Computed values

GaO<sub>6</sub>TaTi (P4<sub>2</sub>nm, no. 102) by r2SCAN + SOC → VB spin splitting 0.00 meV, conduction band spin-splitting energy 0.00 meV
DyO<sub>6</sub>PuSr<sub>2</sub> (P2<sub>1</sub>/c, no. 14) by r2SCAN+U (remark: 4f levels left out) → E<sub>hull</sub> 0.0 meV per atom, ρ<sub>calc</sub> 7.41 g/cm3, total magnetic moment μ<sub>tot</sub> excluding 4f electrons 0.00 μB per formula unit
BiVO3F (P21/c) by r2SCAN+U → V<sub>zz</sub>(Bi) -43.1 ×10²¹ V/m², Bi quadrupolar asymmetry parameter η<sub>Q</sub> 0.13, magnitude of the Bi quadrupole coupling constant 440 MHz, highest nuclear quadrupole resonance frequency of bismuth 73.2 MHz, V<sub>zz</sub>(V) 7.55 ×10²¹ V/m², V quadrupolar asymmetry parameter η<sub>Q</sub> 0.34
Co<sub>3</sub>Mn<sub>3</sub>O<sub>16</sub>Ti<sub>2</sub> (Cm, no. 8) by r2SCAN+U → VB1–VB2 splitting in the spin channel of the VBM 0.07 eV
ScZrIn2 (P4/mmm) by r2SCAN → d<sub>NN</sub>(Sc–In) 3.14 Å, d<sub>NN</sub>(Zr–In) 3.15 Å
BaCeSe<sub>4</sub> (C2/m, no. 12) by r2SCAN+rVV10 → density of states at the Fermi level 0.53 per eV per atom
Co<sub>3</sub>Ni (Cmmm, no. 65) by r2SCAN → magnetization 1.70 T, spin polarization at the Fermi level -70 %
Mg3Sc2TaN6 (C2/m) by r2SCAN → L* value 48, a* coordinate in CIELAB color space 2, yellowness (b*) -11, CIE 1976 a,b chroma 11
NiSiY (P-6m2, no. 187) by r2SCAN → PDOS(E<sub>F</sub>) of yttrium 4d orbitals per eV per atom of Y 0.97, PDOS(E<sub>F</sub>) of nickel 3d orbitals per eV per atom of Ni 0.71, PDOS(E<sub>F</sub>) of silicon 3p orbitals per eV per atom of Si 0.66
InLa<sub>2</sub>Pt<sub>4</sub>Zn<sub>3</sub> (P-4m2, no. 115) by r2SCAN → plasma energy ħω_p 4.31 eV, root-mean-square Fermi velocity 5.54 ×10⁵ m/s, figure of merit ρ<sub>0λ</sub> 15.3 ×10⁻¹⁶ Ω m², ω<sub>p</sub>,min 3.85 eV, max. plasma freq. 4.52 eV, product of resistivity and electron mean free path along the most favourable axis 13.7 ×10⁻¹⁶ Ω m²
AgIn4 (I4/m) by r2SCAN → unscreened plasma energy of the conduction electrons 8.91 eV, minimum Drude plasma frequency over polarization directions 8.72 eV, first (lowest) plasmon energy 11.08 eV, quasi-static Q<sub>LSPR</sub> (−ε<sub>1</sub>/ε<sub>2</sub>) at 633 nm 2.2, solar absorptance of an opaque sample 12 %, daylight transmittance of a 10 nm film 15 %
CaHfLa<sub>2</sub>O<sub>6</sub> (P2<sub>1</sub>/c, no. 14) by r2SCAN + SOC → VB spin splitting 0.00 meV, valence-band linear Rashba/Dresselhaus spin-splitting coefficient 0.00 eV Å, conduction band spin-splitting energy 0.00 meV, k-linear conduction-band spin-splitting coefficient 0.00 eV Å
Bi<sub>2</sub>CLa<sub>6</sub>N (Fm-3m, no. 225) by r2SCAN+rVV10 → V<sub>zz</sub>(N) 0.00 ×10²¹ V/m²
Al<sub>3</sub>RhY<sub>4</sub> (Pmm2, no. 25) by r2SCAN → bulk modulus (K) 63.5 GPa
Sr2NiPdP2 (P-6m2) by r2SCAN → Ni 3d PDOS per atom integrated over occupied states 9.0, nickel 3d band centre (filled states only, Fermi level at zero) -1.38 eV, Pd 4d PDOS per atom integrated over occupied states 9.4, palladium 4d band centre (filled states only, Fermi level at zero) -3.38 eV, P 3p PDOS per atom integrated over occupied states 4.3, phosphorus 3p band centre (filled states only, Fermi level at zero) -2.86 eV
BaRhSi<sub>3</sub> (I4mm, no. 107) by r2SCAN → maximum ρλ over the transport axes 20.2 ×10⁻¹⁶ Ω m²